First-principles data

PBEsol at r2SCAN's lattice gives substitutional silicon on the yttrium site paired with substitutional fluorine on the oxygen site in cubic Y₂O₃ (#206) (C1 geometry, q = -1) an average distance between the defect Si atom and 2 neighboring O atoms of 1.728 angstrom and an average distance between the defect F atom and 2 neighboring Y atoms of 2.206 angstrom.